DFT results

SrPdAs (space group P63/mmc) by DFT (r2SCAN) => K$_0$ 71 GPa
HfAsTe (space group Immm) by r2SCAN+rVV10 => K$_0$ 93 GPa
cementite-type Cr$_3$C by DFT (r2SCAN) => K$_0$ 192 GPa
Sr2Nb5O9 (space group P4/mmm) by r2SCAN+rVV10 => K$_0$ 203 GPa
Br6 Gd1 In1 (space group No. 5) by r2SCAN+rVV10 => K$_0$ 13 GPa
Ba4 Bi2 O1 (space group No. 107) by DFT (r2SCAN) => K$_0$ 32 GPa
Fe1 Hf1 P1 (space group No. 62) by r2SCAN+rVV10 => K$_0$ 176 GPa
Hf1 O1 Zr1 (space group No. 156) by DFT (r2SCAN) => K$_0$ 180 GPa
Al1 Ni6 Sc12 (space group No. 204) by r2SCAN+rVV10 => K$_0$ 84 GPa
Co1 F6 Sn1 (space group No. 148) by r2SCAN+rVV10 => K$_0$ 36 GPa
Ni4 Sn2 Sr1 (space group No. 140) by DFT-LDA => K$_0$ 127 GPa
Mo1 Pd4 (space group No. 166) by DFT (r2SCAN) => K$_0$ 202 GPa
Ca1 Ge3 Ni2 (space group No. 139) by DFT (r2SCAN) => K$_0$ 102 GPa
Pt5 Rh4 (space group No. 139) by DFT (r2SCAN) => K$_0$ 244 GPa
Al3 Sb3 Ti4 Zr6 (space group No. 189) by DFT (r2SCAN) => K$_0$ 117 GPa
Cr3 O28 P8 Te1 Zn4 (space group No. 1) by r2SCAN+U => K$_0$ 59 GPa
TlIn2I3 (space group P21/m) by r2SCAN+rVV10 => K$_0$ 19 GPa
B1 Ge3 V5 (space group No. 193) by DFT (r2SCAN) => K$_0$ 138 GPa
Au1 Ge1 Sc1 (space group No. 186) by r2SCAN+rVV10 => K$_0$ 117 GPa
Mo1 N3 Na3 (space group No. 9) by r2SCAN+rVV10 => K$_0$ 59 GPa
Ni2GeO4 (space group Fd-3m) by r2SCAN+U => K$_0$ 208 GPa; vs measured: bulk modulus = 203 GPa
Al3 Ge3 La1 (space group No. 148) by r2SCAN+rVV10 => K$_0$ 65 GPa
Ca3NCl3 (space group I4132) by DFT (r2SCAN) => K$_0$ 39 GPa
ordered Ni$_3$Ge$_{0.5}$Si$_{0.5}$ (space group No. 123) by DFT (r2SCAN) => K$_0$ 227 GPa